Q: What does GFN1-xTB (tight binding) give for Ga2PAs (R3m) (on the lattice of In2PAs)?
A: The bulk modulus is 28 GPa.

Task: estimate the MACE-MPA-0 (machine-learned potential) result for KTe2O6 (No. 227).
Answer: bulk modulus 97 GPa

Task: estimate the PET-OMat-S (machine-learned potential) result for Sc3InAlN5 (No. 160).
Answer: bulk modulus 195 GPa

Task: estimate the SevenNet-l3i5 (machine-learned potential) result for GaYN2 (No. 26).
Answer: bulk modulus 132 GPa